According to r2SCAN+rVV10, FNO/hydroxylated α-Al2O3(0001), bridging OH density 15.3 nm⁻² (associative (non-dissociative) adsorption at 0.73 nm⁻²) (remark: not checked against measurements) has an adsorption energy (negative if bound) of -0.65 eV. At the ωB97M-V//r2SCAN+rVV10 level, GaCl3 on Si(100)-(2×1) with each dimer atom capped by a single Cl (associative (non-dissociative) adsorption at 0.85 nm⁻²) (remark: not checked against measurements; counts from the monomer, though the vapour can be largely dimers) shows an adsorption energy (negative if bound) of -0.43 eV. At the RPA+rSE@PBEsol//r2SCAN+rVV10 level, H2O on Cl-functionalized α-cristobalite SiO2(101) (4.9 Cl per nm²) (associative (non-dissociative) adsorption at 0.61 nm⁻²) (remark: not checked against measurements) shows an adsorption energy (negative if bound) of -0.26 eV. According to ωB97M-V//r2SCAN+rVV10, AlCl3 over fluorinated m-HfO2(001) (7.6 F_br per nm²) (associative (non-dissociative) adsorption at 0.95 nm⁻²) (remark: not checked against measurements; one of several forms of this termination; counts from the monomer, though the vapour can be largely dimers; the surface is metastable, as it has a lower form) has an adsorption energy (negative if bound) of -2.48 eV.